DFT results

At the r2SCAN+SOC level, Ta substituting for Nb in Sr3Nb4O12 in Im-3 (1 in 8) shows a density of states N(E) averaged over approximately EF ± 0.4 eV of 0.180 states/eV per atom.
According to HSE06+D3(BJ), a 2D form of LaGeI in P-3m1, trigonal (1 monolayer) (remark: doubtful) has an electron work function of 4.18 eV.
At the BEEF-vdW level, Ta incorporated on the Nb sublattice in Nb-V-Rh compound Nb2V3Rh in P63/mmc, hexagonal (1-in-12 replacement) shows a density of states N(E) averaged over approximately EF ± 0.4 eV of 1.111 states/eV per atom.
According to HISS, a sheet of MoVS3Se in Pm (1 layer) has a computed band gap of 0.00 eV.
At the DFT-r2SCAN level, In incorporated on the Si sublattice in monoclinic distrontium silicate (1-in-4 replacement) (remark: doubtful) shows a substitution energy of 8.14 eV.
According to DFT-r2SCAN, a (110)-oriented film of ordered W0.4Mo0.6 (~9 Å thick, outermost Mo replaced by Co) (remark: doubtful) has an electron work function of 4.51 eV.
According to DFT-HSE06, the (100) surface of Hf8Si in I4/mmm (18.6 Å film) has a density of states N(E) averaged over approximately EF ± 0.2 eV of 0.693 states/eV per atom.
At the DFT (LDA) level, Si substituting for Ge in Ba5Ge2Bi in Fmmm (1 in 8) shows a density of states N(E) averaged over approximately EF ± 0.4 eV of 0.487 states/eV per atom.